Computed values

Calculations on Nb38WO40 (P4) with DFT-r2SCAN yield a theoretical density of 7.39 g/cm^3, an energy relative to competing phases of 57 meV/atom, an atomization energy per atom of 6.81 eV/atom and a DOS at the Fermi level of 0.32 per eV per atom.
Measurements on MnB2 (P6/mmm) find a density of 5.3 g/cm³. With DFT-r2SCAN, we obtain for AlB2-type manganese diboride a theoretical density of 5.37 g/cm^3, an energy relative to competing phases of -1 meV/atom, an atomization energy per atom of 5.52 eV/atom and a DOS at the Fermi level of 0.08 per eV per atom.
With r²SCAN+U, we obtain for nickel(II) perrhenate (NiRe2O8) (P-3m1) a theoretical density of 5.29 g/cm^3 and an energy relative to competing phases of -117 meV/atom.
Calculations on Ru2SiV (Fm-3m) with DFT-r2SCAN yield a theoretical density of 9.11 g/cm^3, an atomization energy per atom of 6.13 eV/atom and a DOS at the Fermi level of 0.511 per eV per atom.
With DFT-r2SCAN, we obtain for Ba2FGdO3 (P4/nmm) a theoretical density of 6.19 g/cm^3, an energy relative to competing phases of 29 meV/atom and an atomization energy per atom of 5.89 eV/atom.
With DFT-r2SCAN, we obtain for GaGe7NbTi3 (Pmm2) a theoretical density of 7.00 g/cm^3, an energy relative to competing phases of 36 meV/atom, an atomization energy per atom of 4.60 eV/atom and a DOS at the Fermi level of 0.26 per eV per atom.
With r²SCAN+rVV10, we obtain for LiORb (Cmce) a theoretical density of 3.77 g/cm^3, an energy relative to competing phases of -5 meV/atom and an atomization energy per atom of 3.34 eV/atom.
Calculations on AlBCuN4P (I-4) with DFT-r2SCAN yield a theoretical density of 4.56 g/cm^3, an energy relative to competing phases of 132 meV/atom and an atomization energy per atom of 5.31 eV/atom.